Y₂ScPdGa₃Ge₂ (space group Amm2) | DFT-r2SCAN | nearest neighbours (Pd–Ga): 2.61 Å | nearest neighbours (Ga–Ge): 2.67 Å | nearest neighbours (Sc–Pd): 2.72 Å | nearest neighbours (Y–Pd): 2.92 Å
CaY₂SnC (space group P4/mmm) | DFT-r2SCAN | colour CIELAB (L*): 70 | colour CIELAB (a*): 2 | colour CIELAB (b*): 0.00 | colour CIELAB (C*): 2